DFT results

WS2, As substituting for S in a sheet, 1 in 24
functional: PET-OMAD-S (machine-learned potential)
substitutional energy: 1.5 eV

Si4C3Ge (Amm2), As substituting for Ge, 1 in 4
functional: PET-MAD-S 1.6 (machine-learned potential)
substitutional energy: -0.6 eV

CdZnSiO4 (I212121), F substituting for O (site 2 of 2), 1 in 16
functional: SevenNet-0+D3(BJ) (machine-learned potential)
substitutional energy: 0.1 eV

CuZnO2 (P3m1), P substituting for O (next to 3 Cu and 1 Zn), 1 in 18
functional: GGA-PBEsol
substitutional energy: 1.9 eV